Simulation summary

Bi<sub>4</sub>Mg<sub>2</sub>CaSr (I4mm) | r2SCAN+rVV10 | elastic constant C<sub>11</sub> 84.9 GPa | elastic constant C<sub>12</sub> 28.3 GPa | elastic constant C<sub>13</sub> 15.7 GPa | elastic constant C<sub>33</sub> 54.5 GPa | elastic constant C<sub>44</sub> 20.8 GPa | elastic constant C<sub>66</sub> 32.9 GPa
MnTeSe (P3m1) | r2SCAN+rVV10 | elastic constant C<sub>11</sub> 84.7 GPa | elastic constant C<sub>12</sub> 27.8 GPa | elastic constant C<sub>13</sub> 27.6 GPa | elastic constant C<sub>33</sub> 38.6 GPa | elastic constant C<sub>44</sub> 11.9 GPa | elastic constant C<sub>14</sub> -7.2 GPa
CdPd<sub>2</sub>Ca<sub>2</sub> (Immm) | DFT (r2SCAN) | elastic constant C<sub>11</sub> 113 GPa | elastic constant C<sub>12</sub> 70.8 GPa | elastic constant C<sub>13</sub> 41.9 GPa | elastic constant C<sub>22</sub> 112 GPa | elastic constant C<sub>23</sub> 33.0 GPa | elastic constant C<sub>33</sub> 86.7 GPa
CuZr<sub>2</sub>Ge (P2<sub>1</sub>/m) | DFT (r2SCAN) | elastic constant C<sub>44</sub> 104 GPa | elastic constant C<sub>55</sub> 61.3 GPa | elastic constant C<sub>66</sub> 82.1 GPa | elastic constant C<sub>15</sub> 5.6 GPa | elastic constant C<sub>25</sub> -13.0 GPa | elastic constant C<sub>35</sub> 24.4 GPa
CsLiGd2O4 (Cmcm) | DFT (r2SCAN) | elastic constant C<sub>11</sub> 195 GPa | elastic constant C<sub>12</sub> 44.5 GPa | elastic constant C<sub>13</sub> 47.7 GPa | elastic constant C<sub>22</sub> 153 GPa | elastic constant C<sub>23</sub> 68.8 GPa | elastic constant C<sub>33</sub> 166 GPa
Pd<sub>4</sub>Ba<sub>3</sub>Sb<sub>4</sub> (Pmmm) | r2SCAN+rVV10 | elastic constant C<sub>44</sub> 21.5 GPa | elastic constant C<sub>55</sub> 32.8 GPa | elastic constant C<sub>66</sub> 31.0 GPa
InCuBaP<sub>2</sub> (C2/m) | DFT (r2SCAN) (remark: elastically unstable) | elastic constant C<sub>44</sub> -1.5 GPa | elastic constant C<sub>55</sub> 24.2 GPa | elastic constant C<sub>66</sub> 26.7 GPa | elastic constant C<sub>15</sub> 4.7 GPa | elastic constant C<sub>25</sub> 1.3 GPa | elastic constant C<sub>35</sub> -5.6 GPa
Ga<sub>2</sub>Ba<sub>3</sub>N<sub>4</sub> (C2/c) | DFT (r2SCAN) | elastic constant C<sub>11</sub> 110 GPa | elastic constant C<sub>12</sub> 50.1 GPa | elastic constant C<sub>13</sub> 53.8 GPa | elastic constant C<sub>22</sub> 146 GPa | elastic constant C<sub>23</sub> 55.1 GPa | elastic constant C<sub>33</sub> 122 GPa
GaRh<sub>2</sub>La<sub>2</sub> (C2/c) | DFT (r2SCAN) | elastic constant C<sub>11</sub> 115 GPa | elastic constant C<sub>12</sub> 75.6 GPa | elastic constant C<sub>13</sub> 68.2 GPa | elastic constant C<sub>22</sub> 112 GPa | elastic constant C<sub>23</sub> 87.9 GPa | elastic constant C<sub>33</sub> 122 GPa
C7H8ClNO6 (P-1) | r2SCAN+rVV10 | elastic constant C<sub>11</sub> 30.2 GPa | elastic constant C<sub>12</sub> 21.3 GPa | elastic constant C<sub>13</sub> 10.3 GPa | elastic constant C<sub>22</sub> 30.1 GPa | elastic constant C<sub>23</sub> 11.9 GPa | elastic constant C<sub>33</sub> 28.1 GPa
Bi<sub>2</sub>Ba<sub>3</sub>O<sub>6</sub> (P-1) | DFT (r2SCAN) | elastic constant C<sub>45</sub> 0.2 GPa | elastic constant C<sub>46</sub> -0.7 GPa | elastic constant C<sub>56</sub> 4.2 GPa
C<sub>5</sub>H<sub>6</sub>Br<sub>2</sub>S<sub>5</sub> (P-1) | r2SCAN+rVV10 | elastic constant C<sub>24</sub> 0.0 GPa | elastic constant C<sub>25</sub> -0.5 GPa | elastic constant C<sub>26</sub> -0.8 GPa | elastic constant C<sub>34</sub> 2.1 GPa | elastic constant C<sub>35</sub> -1.4 GPa | elastic constant C<sub>36</sub> -0.6 GPa